Co2PF in R-3m; DFT-LDA; density of states within about 0.2 eV of the Fermi level 0.691 states/eV per atom; mean Fermi velocity 2.723 10⁵ m/s
In2Sb2SeTe5 in Cm; PBE+D3(BJ); density of states within about 0.2 eV of the Fermi level 0.256 states/eV per atom
ZrWC2 in P-6m2, (0001) in-plane biaxial strain of -1.2%; DFT (PBEsol); density of states within about 0.2 eV of the Fermi level 0.635 states/eV per atom; mean Fermi velocity 3.233 10⁵ m/s; energy relative to the unstrained cell 6.716 meV/atom; mean in-plane stress, positive in tension -7.473 GPa
TiNbGe2Si2 in C2; optB88-vdW; density of states within about 0.2 eV of the Fermi level 0.347 states/eV per atom
TiSTe in P-3m1, on the lattice of MoSTe; DFT (PBE); density of states within about 0.2 eV of the Fermi level 1.015 states/eV per atom; spin polarisation near the Fermi level 4.25 %; largest spin moment on one atom 0.056 μB
B4N3As in Pmm2, using the B4N3P cell parameters; DFT (PBEsol); density of states within about 0.2 eV of the Fermi level 0.041 states/eV per atom
AuGaSSe in Cm, (001) in-plane biaxial strain of +1%; rSCAN (remark: doubtful); density of states within about 0.2 eV of the Fermi level 0.095 states/eV per atom
Fe2CoZn in P4/mmm; revPBE; density of states within about 0.2 eV of the Fermi level 0.544 states/eV per atom; mean Fermi velocity 3.518 10⁵ m/s; spin polarisation near the Fermi level -59.02 %; largest spin moment on one atom 2.571 μB
SnSeTe, sheet; LDA (VWN); density of states within about 0.2 eV of the Fermi level 0.424 states/eV per atom
NiAg2Al3 in P4/mmm, (001) in-plane biaxial strain of +1.5%; RPBE; density of states within about 0.2 eV of the Fermi level 0.247 states/eV per atom
ZrTiN in Cmmm, +1% uniaxial strain along [010]; DFT (PBE); density of states within about 0.2 eV of the Fermi level 0.558 states/eV per atom; energy relative to the unstrained cell 1.442 meV/atom; uniaxial stress, positive in tension 3.059 GPa
ordered Si0.5Ge0.25Sn0.25 in P3m1, uniaxial strain ε = -1.5% along [1-100]; DFT (r2SCAN); density of states within about 0.2 eV of the Fermi level 0.063 states/eV per atom; energy relative to the unstrained cell 2.047 meV/atom; uniaxial stress, positive in tension -1.743 GPa